{"compound": "rhombohedral Mg8Au6Zn", "space_group": "R-3", "method": "DFT (r2SCAN)", "ρ_calc [g/cc]": 8.15, "signed distance to the hull of all other phases (positive above) [meV per atom]": 26, "E_coh [eV atom⁻¹]": 2.89, "density of states at the Fermi energy [per eV per atom]": 0.36}
{"compound": "monoclinic Ba2BeN2", "space_group": "C2/m", "method": "DFT (r2SCAN)", "ρ_calc [g/cc]": 5.23, "signed distance to the hull of all other phases (positive above) [meV per atom]": 51, "E_coh [eV atom⁻¹]": 4.33}
{"compound": "orthorhombic CoBe3", "space_group": "Immm", "method": "DFT (r2SCAN)", "ρ_calc [g/cc]": 4.40, "signed distance to the hull of all other phases (positive above) [meV per atom]": -43, "E_coh [eV atom⁻¹]": 4.26, "density of states at the Fermi energy [per eV per atom]": 0.17}
{"compound": "monoclinic Cs3AcF6", "space_group": "P21/c", "method": "DFT (r2SCAN)", "ρ_calc [g/cc]": 4.67, "signed distance to the hull of all other phases (positive above) [meV per atom]": 50, "E_coh [eV atom⁻¹]": 4.58}